Calculated properties

- gas-phase dissociation TeCl(OtBu)⁺ → TeCl + OtBu⁺ (rearranged): ωB97M-V//ωB97X-D3(BJ) (remark: not checked against measurements) dissociation energy D_0 0.00 eV
- gas-phase dissociation Co(CO)2(NO)(PMe3)⁻ → Co(CO)2(NO)⁻ + PMe3: ωB97M-V//ωB97X-D3(BJ) (remark: not checked against measurements; spin-contaminated) dissociation energy D_0 0.52 eV
- gas-phase dissociation NbCl5(NHMe2)⁺ (in loosely held pieces) → NbCl4(NHMe2)⁺ + Cl: ωB97M-V//ωB97X-D3(BJ) (remark: not checked against measurements) dissociation energy D_0 1.28 eV
- gas-phase dissociation Pd(NH2)(hfac)⁺ → Pd(NH2)⁺ + hfac, hfac: hexafluoroacetylacetonato: ωB97M-V//ωB97X-D3(BJ) (remark: not checked against measurements) dissociation energy D_0 2.37 eV
- gas-phase dissociation Y(NH2)(NMe2)2⁻ → Y(NMe2)2 + NH2⁻: ωB97M-V//ωB97X-D3(BJ) (remark: not checked against measurements) dissociation energy D_0 3.79 eV
- gas-phase dissociation AlMe2(hmds)⁻ → AlMe2⁻ + hmds, hmds: bis(trimethylsilyl)amido: ωB97M-V//ωB97X-D3(BJ) (remark: not checked against measurements; the ion is at best metastable) dissociation energy D_0 3.90 eV
- the gas-phase dissociation CrCp(OH)⁻ → Cr(OH)⁻ + Cp: ωB97M-V//ωB97X-D3(BJ) (remark: not checked against measurements) dissociation energy D_0 3.07 eV
- the gas-phase dissociation SiMe2(NMe2)⁺ → SiMe2 + NMe2⁺ (rearranged): ωB97M-V//ωB97X-D3(BJ) (remark: not checked against measurements) dissociation energy D_0 3.22 eV
- gas-phase dissociation AlMe(NiPr2)⁺ → AlMe + NiPr2⁺ (rearranged): ωB97M-V//ωB97X-D3(BJ) (remark: not checked against measurements) dissociation energy D_0 1.42 eV
- gas-phase dissociation Y(NEtMe)2(OH)⁻ → Y(NEtMe)(OH)⁻ + NEtMe: ωB97M-V//ωB97X-D3(BJ) (remark: not checked against measurements) dissociation energy D_0 3.06 eV
- gas-phase dissociation Sc(OH)(OiPr)2⁻ → Sc(OiPr)2⁻ + OH: ωB97M-V//ωB97X-D3(BJ) (remark: not checked against measurements) dissociation energy D_0 4.91 eV
- gas-phase fragmentation of precursor ion Mn(NH$_{2}$)(CO)$_{3}$⁺ to product ion Mn(NH$_{2}$)(CO)$_{2}$⁺ and neutral CO: ωB97M-V//ωB97X-D3(BJ) (remark: not checked against measurements; unsure, as CCSD(T) disagrees; a ground state's spin is unsure) dissociation energy D_0 0.56 eV
- gas-phase dissociation Co(CO)2(NO)(PMe3)⁺ → Co(CO)2(NO)⁺ + PMe3: ωB97M-V//ωB97X-D3(BJ) (remark: not checked against measurements; far from the other functionals; spin-contaminated) dissociation energy D_0 2.12 eV
- gas-phase dissociation Hf(NMe2)3(OAc)⁺ → Hf(NMe2)3⁺ + OAc: ωB97M-V//ωB97X-D3(BJ) (remark: not checked against measurements) dissociation energy D_0 4.44 eV
- dissociation of AsCl$_{2}$(NiPr$_{2}$)⁻ into AsCl(NiPr$_{2}$) and Cl⁻ in the gas phase: ωB97M-V//ωB97X-D3(BJ) (remark: not checked against measurements) dissociation energy D_0 1.07 eV
- gas-phase dissociation LaCl2(NEt2)⁺ → LaCl(NEt2)⁺ (rearranged) + Cl: ωB97M-V//ωB97X-D3(BJ) (remark: not checked against measurements) dissociation energy D_0 2.98 eV